Calculated properties

Crystal; Case; Functional; Remark; Result
gaseous P(NH2)(OtBu)2; name: aminobis(tert-butoxy)phosphine; binary-encounter-Bethe (BEB) theory on Hartree-Fock orbitals with an ωB97M-V threshold; this method missed its lab check; peak total electron-impact ionisation cross-section 28.9 Å²
gaseous RuCp; name: (cyclopentadienyl)ruthenium; binary-encounter-Bethe (BEB) theory on G0W0 levels//ωB97X-D3(BJ); not checked against measurements; "peak total electron-impact ionisation cross-section 21.7 Å²; E(σ_max) for electron-impact ionization 67 eV"
gaseous GaClI2; name: chlorodiiodogallium; binary-encounter-Bethe (BEB) theory on Hartree-Fock orbitals with an ωB97M-V threshold; this method missed its lab check; peak total electron-impact ionisation cross-section 15.4 Å²
gaseous AlCl2(hfac); name: dichloro(hexafluoroacetylacetonato)aluminium; binary-encounter-Bethe (BEB) theory on Hartree-Fock orbitals with an ωB97M-V threshold; this method missed its lab check; peak total electron-impact ionisation cross-section 21.8 Å²
gaseous InO; name: indium monoxide; binary-encounter-Bethe (BEB) theory on G0W0 levels//ωB97X-D3(BJ); this method missed its lab check; peak total electron-impact ionisation cross-section 6.14 Å²
gaseous RuO; name: ruthenium monoxide; binary-encounter-Bethe (BEB) theory on G0W0 levels//ωB97X-D3(BJ); not checked against measurements; "peak total electron-impact ionisation cross-section 8.33 Å²; E(σ_max) for electron-impact ionization 77 eV"
gaseous Sn(SH)3; name: tris(sulfanyl)tin; binary-encounter-Bethe (BEB) theory on G0W0 levels//ωB97X-D3(BJ); this method missed its lab check; peak total electron-impact ionisation cross-section 17.4 Å²
gaseous CoOCl; name: chlorooxocobalt; binary-encounter-Bethe (BEB) theory on G0W0 levels//ωB97X-D3(BJ); not checked against measurements; "peak total electron-impact ionisation cross-section 8.05 Å²; E(σ_max) for electron-impact ionization 91 eV"
gaseous BH3(OH2); name: aquatrihydridoboron; binary-encounter-Bethe (BEB) theory on Hartree-Fock orbitals with an ωB97M-V threshold; this method missed its lab check; peak total electron-impact ionisation cross-section 5.56 Å²
gaseous BiBr3; name: bismuth tribromide; binary-encounter-Bethe (BEB) theory on Hartree-Fock orbitals with an ωB97M-V threshold; this method missed its lab check; peak total electron-impact ionisation cross-section 16.1 Å²
gaseous B(CF3)2; name: bis(trifluoromethyl)boron; binary-encounter-Bethe (BEB) theory on G0W0 levels//ωB97X-D3(BJ); this method missed its lab check; peak total electron-impact ionisation cross-section 11.4 Å²
gaseous AlH2(vinyl); name: dihydrido(vinyl)aluminium; binary-encounter-Bethe (BEB) theory on G0W0 levels//ωB97X-D3(BJ); this method missed its lab check; peak total electron-impact ionisation cross-section 9.33 Å²
gaseous AlMe3(PH3); name: trimethyl(phosphine)aluminium; binary-encounter-Bethe (BEB) theory on G0W0 levels//ωB97X-D3(BJ); this method missed its lab check; peak total electron-impact ionisation cross-section 18.8 Å²
gaseous OsO3; name: osmium trioxide; binary-encounter-Bethe (BEB) theory on G0W0 levels//ωB97X-D3(BJ); not checked against measurements; "peak total electron-impact ionisation cross-section 8.85 Å²; E(σ_max) for electron-impact ionization 94 eV"
gaseous CBr3I; name: tribromoiodomethane; binary-encounter-Bethe (BEB) theory on Hartree-Fock orbitals with an ωB97M-V threshold; this method missed its lab check; peak total electron-impact ionisation cross-section 18.4 Å²
gaseous ReO2Me; name: methyldioxorhenium; binary-encounter-Bethe (BEB) theory on G0W0 levels//ωB97X-D3(BJ); not checked against measurements; "peak total electron-impact ionisation cross-section 11.2 Å²; E(σ_max) for electron-impact ionization 82 eV"
gaseous MoO(OH)2; name: dihydroxooxomolybdenum; binary-encounter-Bethe (BEB) theory on G0W0 levels//ωB97X-D3(BJ); "not checked against measurements; a ground state's spin is unsure"; "peak total electron-impact ionisation cross-section 10.8 Å²; E(σ_max) for electron-impact ionization 88 eV"
gaseous Ga(iPr)3; name: triisopropylgallium; binary-encounter-Bethe (BEB) theory on Hartree-Fock orbitals with an ωB97M-V threshold; this method missed its lab check; peak total electron-impact ionisation cross-section 28.0 Å²